* (100)-oriented monoclinic Ta₃W₂Mo surface (P2/m, #10), 5.6 Å thick film: optB88-vdW work function Φ 4.13 eV
* (101̄1)-oriented rhombohedral Au₂AgZn₄ surface (R3̄m, #166), 11.1 Å thick film: PBEsol work function Φ 4.17 eV
* B3P2As (P3m1), (11-20) surface, 4.9 Å film: HSE06 work function Φ 6.09 eV
* Au8Ag3Ga2 (Cmmm), (110) surface, 7.0 Å film: HSE06 (remark: doubtful) work function Φ 4.61 eV
* (110)-oriented tetragonal Ag₄Al surface (I4/m, #87), 13.5 Å thick film: HISS work function Φ 4.00 eV
* SrMg2PtSi (I4mm), (100) surface, 8.8 Å film: PBEsol work function Φ 3.48 eV
* (010)-oriented monoclinic Y₆N₅F surface (C2/m, #12), 10.3 Å thick film: HSE12s work function Φ 3.05 eV
* (001)-oriented tetragonal IrRh₈ surface (I4/mmm, #139), 7.6 Å thick film: r²SCAN work function Φ 5.15 eV
* (010)-oriented monoclinic CaIrO₄ surface (P2₁/c, #14), 7.7 Å thick film: PBEsol (remark: doubtful) work function Φ 5.22 eV
* (001)-oriented tetragonal ordered Ta₀.₈Nb₀.₂ surface (I4/m, #87), 8.2 Å thick film: r²SCAN work function Φ 3.68 eV
* Zr₄NbPd₃, thin (110)-oriented layer, approximately 7 Å thick, with Ni on the outermost Pd sites: PBEsol work function Φ 3.93 eV
* (110)-oriented tetragonal Zr₄NbZn₅ surface (P4/mmm, #123), 4.8 Å thick film: r²SCAN work function Φ 4.37 eV
* Sc4PdCu2Ga (R-3m), (10-10) surface, 6.6 Å film: r²SCAN work function Φ 3.39 eV
* Li2UN2 (P-3m1), (11-20) surface, 3.4 Å film: PBEsol work function Φ 2.60 eV
* HfZr2Rh2NiAl3 (Amm2), (010) surface, 12.1 Å film: HSE06 work function Φ 3.75 eV
* (101̄0)-oriented trigonal Ni₂Zn₂Ge surface (P3̄m1, #164), 3.4 Å thick film: r²SCAN+rVV10 work function Φ 4.50 eV